Simulation summary

Q: What does SCAN give for TiVO4 (space group Cmmm)?
A: The net moment is 0.2 μB per atom.

Task: estimate the DFT (PBEsol) result for Sr2MnReO6 (space group Fm-3m) (remark: doubtful).
Answer: net moment 0.1 μB per atom
In experiments on Sr2MnReO6 (double perovskite, P21/c), the saturation moment per atom is 0.28 μB (4.2 K, at 5 T).

Task: estimate the DFT (r2SCAN) result for Ag2FeSi2O6 (space group Fdd2).
Answer: net moment 0.4 μB per atom

Task: estimate the DFT (PBEsol) result for Fe5Ni (space group P-3m1).
Answer: net moment 2.2 μB per atom

Q: What does SCAN give for NiHgF3 (space group Pm-3m) (ferromagnetic)?
A: The net moment is 0.4 μB per atom.

Q: What does MS2 give for TiSn (space group P-3m1)?
A: The net moment is 0.6 μB per atom.

Q: What does DFT-LDA give for Ru3Ir2Co (space group C2/m) (biaxially strained by +1% in the (100) plane, cell otherwise fixed)?
A: The net moment is 0.0 μB per atom.

Q: What does DFT (r2SCAN) give for Ni3Fe (space group Fm-3m)?
A: The net moment is 1.2 μB per atom.
Experiment gives Fe0.25Ni0.75 (Pm-3m) a saturation moment per atom of 1.22 μB (single crystal, 300 K, atomically ordered, volume magnetization).